Calculated properties

[r²SCAN-D4//ωB97X-D3(BJ)] gas-phase dissociative ionization e⁻ + TiCl2(NMe2) → TiCl2 + NMe2⁺ (rearranged) + 2 e⁻ (remark: not checked against measurements): thermochemical threshold energy at 0 K = 9.49 eV
[ωB97M-V//ωB97X-D3(BJ)] dissociation of an isolated LaCl2(NiPr2) molecule into LaCl(NiPr2) and Cl⁻ upon capture of a free electron (remark: not checked against measurements): thermochemical threshold energy at 0 K = 1.88 eV
[PBE0-D3(BJ)//ωB97X-D3(BJ)] the gas-phase dissociative electron attachment e⁻ + CoCp(CO)(CNMe) → CoCp(CO) + CNMe⁻ (as loosely held pieces), CNMe: methyl isocyanide (remark: not checked against measurements; the double hybrid and the other functionals disagree): thermochemical threshold energy at 0 K = 1.67 eV
[r²SCAN-D4//ωB97X-D3(BJ)] gas-phase dissociative ionization e⁻ + PtCl2(cod) → PtCl(cod)⁺ + Cl + 2 e⁻, cod: 1,5-cyclooctadiene (remark: not checked against measurements): thermochemical threshold energy at 0 K = 10.37 eV
[B2GP-PLYP-D3(BJ)//ωB97X-D3(BJ)] gas-phase ion-pair formation e⁻ + NbO(OH)(OiPr)2 → NbO(OH)(OiPr)⁻ + OiPr⁺ (rearranged) + e⁻ (remark: not checked against measurements): thermochemical threshold energy at 0 K = 9.57 eV
[PBE0-D3(BJ)//ωB97X-D3(BJ)] the gas-phase dissociative ionization e⁻ + Mo(acac)3 → Mo(acac)2⁺ + acac + 2 e⁻, acac: acetylacetonato (remark: not checked against measurements): thermochemical threshold energy at 0 K = 9.83 eV
[ωB97M-V//ωB97X-D3(BJ)] gas-phase dissociative ionization e⁻ + TaCl4(hfac) → TaCl3(hfac)⁺ + Cl + 2 e⁻, hfac: hexafluoroacetylacetonato (remark: not checked against measurements): thermochemical threshold energy at 0 K = 10.73 eV
[r²SCAN-D4//ωB97X-D3(BJ)] the gas-phase dissociative electron attachment e⁻ + TaCl4(NiPr2) → TaCl3(NiPr2) + Cl⁻ (remark: not checked against measurements): thermochemical threshold energy at 0 K = 0.20 eV
[PBE0-D3(BJ)//ωB97X-D3(BJ)] the gas-phase dissociative ionization e⁻ + TaO(OH)(OtBu)2 → Ta(OH)(OtBu)2⁺ + O + 2 e⁻ (remark: not checked against measurements): thermochemical threshold energy at 0 K = 13.38 eV
[CCSD(T)//ωB97X-D3(BJ)] gas-phase ion-pair formation e⁻ + SiCl2(SMe) → SiCl2⁻ + SMe⁺ (rearranged) + e⁻ (remark: not checked against measurements): thermochemical threshold energy at 0 K = 8.60 eV
[ωB97M-V//ωB97X-D3(BJ)] gas-phase dissociative ionization e⁻ + ScH(tBu)2 → ScH(tBu)⁺ + tBu + 2 e⁻ (remark: not checked against measurements): thermochemical threshold energy at 0 K = 8.16 eV
[PBE0-D3(BJ)//ωB97X-D3(BJ)] gas-phase ion-pair formation e⁻ + Se(tBu)2 → Se(tBu)⁻ + tBu⁺ + e⁻ (remark: not checked against measurements): thermochemical threshold energy at 0 K = 7.17 eV
[CCSD(T)//ωB97X-D3(BJ)] gas-phase dissociative ionization e⁻ + GeH(NMe2)2 → GeH(NMe2)⁺ + NMe2 + 2 e⁻ (remark: not checked against measurements): thermochemical threshold energy at 0 K = 9.62 eV
[B2GP-PLYP-D3(BJ)//ωB97X-D3(BJ)] gas-phase ion-pair formation e⁻ + S(OtBu)2 → S(OtBu)⁻ + OtBu⁺ (rearranged) + e⁻ (remark: not checked against measurements): thermochemical threshold energy at 0 K = 7.03 eV
[r²SCAN-D4//ωB97X-D3(BJ)] gas-phase ion-pair formation e⁻ + AlH(NMe2) → AlH⁻ + NMe2⁺ (rearranged) + e⁻ (remark: not checked against measurements): thermochemical threshold energy at 0 K = 8.19 eV
[CCSD(T)//ωB97X-D3(BJ)] reaction WCl4Br(g) + e⁻ → WCl3Br⁺(g) + Cl(g) + 2e⁻ (remark: not checked against measurements; some of this molecule's thresholds have a large triples correction): thermochemical threshold energy at 0 K = 10.76 eV
[CCSD(T)//ωB97X-D3(BJ)] electron-impact cracking of MoCl5(OH) gas to MoCl5⁺ + OH + 2e⁻ (remark: not checked against measurements; some of this molecule's thresholds have a large triples correction): thermochemical threshold energy at 0 K = 11.20 eV
[B2GP-PLYP-D3(BJ)//ωB97X-D3(BJ)] the gas-phase dissociative ionization e⁻ + Ti(SMe)4 → Ti(SMe)3 + SMe⁺ (rearranged) + 2 e⁻ (remark: not checked against measurements): thermochemical threshold energy at 0 K = 11.30 eV
[B2GP-PLYP-D3(BJ)//ωB97X-D3(BJ)] gas-phase ion-pair formation e⁻ + V(SiMe3)Cl3 → V(SiMe3)Cl2⁺ (rearranged) + Cl⁻ + e⁻ (remark: not checked against measurements; spin-contaminated): thermochemical threshold energy at 0 K = 6.33 eV
[ωB97M-V//ωB97X-D3(BJ)] gas-phase dissociative ionization e⁻ + Sb(OH)(OiPr)2 → Sb(OiPr)2⁺ + OH + 2 e⁻ (remark: not checked against measurements): thermochemical threshold energy at 0 K = 10.54 eV
[ωB97M-V//ωB97X-D3(BJ)] gas-phase dissociative ionization e⁻ + RuH(hfac)(CO)2 → RuH(hfac)(CO) + CO⁺ + 2 e⁻, hfac: hexafluoroacetylacetonato (remark: not checked against measurements): thermochemical threshold energy at 0 K = 16.38 eV
[ωB97M-V//ωB97X-D3(BJ)] gas-phase dissociative ionization e⁻ + Si(NMe2)(OMe)2 → Si(OMe)2 + NMe2⁺ (rearranged) + 2 e⁻ (remark: not checked against measurements): thermochemical threshold energy at 0 K = 7.52 eV
[r²SCAN-D4//ωB97X-D3(BJ)] the gas-phase ion-pair formation e⁻ + Se(NEt2)(OH) → Se(OH)⁻ + NEt2⁺ (rearranged) + e⁻ (remark: not checked against measurements): thermochemical threshold energy at 0 K = 5.62 eV
[CCSD(T)//ωB97X-D3(BJ)] the gas-phase dissociative electron attachment e⁻ + GeCl4(NH3) → GeCl4⁻ + NH3 (remark: not checked against measurements): thermochemical threshold energy at 0 K = -1.65 eV